In2NbCl4F2 (C2/m) by HSE => calculated energy gap 2.22 eV
LaPdAl₆ (P4/mmm, no. 123) by r²SCAN => occupation n_3p per Al atom 2.1, EF-referenced center of mass of the occupied Al 3p partial DOS -3.34 eV